Calculations on the fragmentation of adsorbed COOH into CO and OH adspecies on Al-terminated Al₃Ta(110) with optB88-vdW//rev-vdW-DF2 (remark: the same calculation in rev-vdW-DF2 missed its lab check) yield an activation barrier from the adsorbed reactant of 0.64 eV.